Computed values

Task: estimate the r2SCAN with HSE06 band edges result for a fluorine atom occupying a tellurium lattice site in marcasite-type OsTe₂ (growth conditions giving the lowest defect formation energy) (remark: further charges may be stable).
Answer: ΔHf (EF = E_VBM + Eg/2) 3.14 eV

Task: estimate the r2SCAN+rVV10 result for TlRuO₃ in R3̄, no. 148.
Answer: calculated Eg^dir 0.72 eV and calculated SOC-corrected band gap 0.48 eV

Q: What does r²SCAN give for the (100) facet of Ba₂InSn in P2₁/m, no. 11 (In-terminated, with Ba beneath)?
A: The vacuum work function is 3.0 eV.

Q: What does HSE06 give for the (0001) facet of Nb₃Cl₈ in P3̄m1, no. 164 (Cl-terminated, with 3 Cl beneath, from the bulk band edges)?
A: The CBM depth below vacuum is 4.1 eV.

Task: estimate the r2SCAN with HSE06 band edges result for a carbon atom occupying a nitrogen lattice site in MgHfN₂ in I4₁/amd, no. 141.
Answer: transition level ε(3+/0) measured from the VBM 0.14 eV, transition level ε(3+/0) measured down from the CBM 1.64 eV, transition level ε(0/-) measured from the VBM 0.66 eV and transition level ε(0/-) measured down from the CBM 1.12 eV

Q: What does r²SCAN give for the (101̄0) facet of MgZn2-type ErOs₂ (Er₂Os-terminated, with 2 Os beneath)?
A: The surface energy γ is 2.4 J m-2.

Q: What does r2SCAN with HSE06 band edges give for Ba vacancy in Na2Ba2UO2S4 in P-1 (in the growth that favours it most) (remark: further charges may be stable)?
A: The ΔHf (EF = E_VBM + Eg/2) is 1.54 eV.

Task: estimate the r2SCAN+rVV10 with HSE06 band edges result for Tb on Ge's site in Ge3TeSe2 in P3m1 (site 1a at 0 0 0) (remark: 4f levels left out).
Answer: transition level ε(+/-) measured from the VBM 0.58 eV and transition level ε(+/-) measured down from the CBM 0.11 eV

Q: What does r2SCAN+rVV10 give for Al(OH)3 in P21/c?
A: The out-of-plane distance between a layer's outermost nuclei is 3.95 Å, the layer-to-layer distance in the crystal is 4.78 Å and the closest atomic contact between neighboring layers is 1.74 Å.

Q: What does r²SCAN give for a dilute nitrogen atom occupying a carbon lattice site in Cr₂AlC MAX phase in P6₃/mmc, no. 194 (remark: with a chemical potential of -0.06 eV for the replaced atom)?
A: The solution energy relative to the elemental solute is -1.26 eV.

Q: What does HSE06 give for interstitial iron in monoclinic ZrO₂ in P2₁/c, no. 14?
A: The transition level ε(4+/3+) measured from the VBM is 0.27 eV, the transition level ε(4+/3+) measured down from the CBM is 4.98 eV, the transition level ε(3+/2+) measured from the VBM is 2.08 eV, the transition level ε(3+/2+) measured down from the CBM is 3.18 eV, the transition level ε(2+/+) measured from the VBM is 3.18 eV and the transition level ε(2+/+) measured down from the CBM is 2.08 eV.

Q: What does r²SCAN give for the interchange of one N atom and one O atom in Zr₂ON₂ in P1, no. 1 (charge: 0)?
A: The close anti-site pair energy is -0.13 eV.

Task: estimate the r2SCAN+U result for the (31-2) surface of Mg4MnO5 in C2/m (ending in Mg4MnO5 over Mg4MnO5).
Answer: surface energy γ 1.0 J m-2

Task: estimate the r²SCAN result for the (101) surface of ThRhSi3 in I4mm (ending in Th over Si and, on the other side, ending in Si over Si and Rh).
Answer: mean surface energy γ 1.60 J m-2 and average tensile surface stress (τ11 + τ22)/2 1.1 N/m

Task: estimate the r2SCAN+rVV10 with HSE06 band edges result for an aluminum atom occupying a hafnium lattice site in HfSnS₃ in Pnma, no. 62 (growth conditions giving the lowest defect formation energy).
Answer: defect formation energy at the valence band maximum (q = +1) 1.47 eV, defect formation energy at the valence band maximum (q = 0) 1.20 eV and defect formation energy at the valence band maximum (q = -1) 1.22 eV

Task: estimate the r²SCAN result for the (010) facet of Cs₂Zn(N₃)₄ in Pca2₁, no. 29 (terminated by Cs (out of Cs₂N₂), with a half layer of N, a half layer of N, a half layer of N, CsN₂ (out of Cs₂N₂) and N beneath, from the bulk band edges).
Answer: CBM depth below vacuum 0.3 eV

Task: estimate the r²SCAN result for the (101̄4) facet of CaGaSn in P6₃/mmc, no. 194 (Ga-terminated, with Sn beneath).
Answer: surface energy γ 0.7 J m-2

Q: What does HSE06 give for O vacancy in CaZr2TeO8 in Cmmm (site 4i at 0 0.32 0) (remark: further charges may be stable)?
A: The transition level ε(2+/0) measured from the VBM is 2.90 eV and the transition level ε(2+/0) measured down from the CBM is 1.03 eV.

Q: What does HSE06 give for the (001) facet of low-temperature 4H-SrMnO₃ (SrO-terminated, with O and Mn beneath, from the bulk band edges)?
A: The CBM depth below vacuum is 1.8 eV.

Q: What does r²SCAN give for the (101̄1) facet of CdGeO₃ ilmenite in R3̄, no. 148 (O-terminated, with Ge beneath)?
A: The ESS − EV (filled surface states) is 0.15 eV and the direction-averaged surface stress (tensile positive) is 0.5 N/m.

Q: What does r²SCAN give for the (001) facet of Ga₂Ge₂O₇ in P2₁/c, no. 14 (terminated by a half layer of O, with O beneath, from the bulk band edges)?
A: The CBM depth below vacuum is 5.7 eV.

Task: estimate the r²SCAN result for the (001) surface of Sr2Bi2O7 in Imma (ending in half a plane of O over half a plane of Sr2Bi2, half a plane of O and O).
Answer: Δz of surface O (positive away from the slab center) -0.01 Å

Task: estimate the r²SCAN result for a neutral missing silicon atom in GeSiS₄ in I4̄, no. 82 (Si-rich).
Answer: change in total magnetization 0.0 μ_B

Task: estimate the r²SCAN result for the (010) surface of YFeNi4 in Cmmm (ending in Ni over 2 Ni and, on the other side, ending in YFe over Ni).
Answer: mean surface energy γ 2.09 J m-2 and average tensile surface stress (τ11 + τ22)/2 1.1 N/m